## TaMo2B4 (Immm)
r2SCAN meta-GGA results
bulk modulus: 322 GPa